- Co3MoRuTi (R3m): DFT-PBEsol volume 12.4 Å³/atom
- CuNi (P3m1): MEAM (force field) volume 11.3 Å³/atom